DFT results

Sn2SrAs2 in R-3m, No. 166 by DFT (r2SCAN) -> bulk modulus 44 GPa